Calculated properties

Q: What does r2SCAN+D3(BJ) give for the neutral tellurium vacancy (2-fold site) in As2Te5 (space group C2/m) (supercell size: 35 atoms, chemical potential limit: As-rich)?
A: The formation energy is 0.8 eV.

Q: What does DFT (r2SCAN) give for TaAg4 (space group I4/m)?
A: The elastic constant C33 is 165.8 GPa, the elastic constant C44 is 50.08 GPa, the Poisson's ratio (Hill average) is 0.380, the longitudinal speed of sound in a polycrystal is 3.933 km/s, the transverse speed of sound in a polycrystal is 1.731 km/s and the elastic Debye temperature is 225.8 K.

Q: What does vdW-DF-cx give for a (110) film of NiFe (about 10 Å thick ({110} on the underlying cubic axes), with Mn for the outermost Fe)?
A: The magnetic moment is 1.8 μB per atom.

Q: What does PBEsol+DMFT give for BaMn2Ge2 (space group I4/mmm)?
A: The largest lasting moment of a d shell in the paramagnet is 2.477 μB and the largest instantaneous moment of a d shell is 2.959 μB.

Q: What does EV93 give for Y2VAsO8 (100) (space group I-4m2) (7.1-Å-thick slab)?
A: The ionization energy is 6.9 eV.

Q: What does r2SCAN+rVV10 give for a neutral Ni interstitial in NiSn2 (space group Fm-3m) (24-atom cell, Ni-rich)?
A: The formation energy is 1.3 eV.

Q: What does DFT (r2SCAN) give for tetragonal pentamolybdenum trisilicide (space group I4/mcm)?
A: The density of states within about 0.4 eV of the Fermi level is 0.611 states/eV per atom.

Task: estimate the MS-PBEl result for A15 Cr3Rh (space group Pm-3n).
Answer: density of states within about 0.4 eV of the Fermi level 1.390 states/eV per atom